Computed values

[optB88-vdW//rev-vdW-DF2] adsorbed CHNH2 on Si/Ti-terminated Ti5Si3(0001) (remark: the same calculation in rev-vdW-DF2 missed its lab check; the program warned about an electronic state): formation energy (against CH4(g), NH3(g) and H2(g)) = -0.17 eV
[optB88-vdW//rev-vdW-DF2] NH2NH adsorbed on (CH3)3CN-precovered Mo(110) with 2.9 (CH3)3CN per nm², in-plane cell area 1.75 nm² (remark: the same calculation in rev-vdW-DF2 missed its lab check on clean surfaces): formation energy (against NH3(g) and H2(g)) = -0.04 eV
[RPBE//rev-vdW-DF2] Cp adsorbed on Ir(111) (remark: the same calculation in rev-vdW-DF2 missed its lab check): formation energy (against CH4(g) and H2(g)) = 5.62 eV
[rev-vdW-DF2] CH3CCHC(ads) on Co(0001) (remark: this method missed its lab check): formation energy (against CH4(g) and H2(g)) = 4.00 eV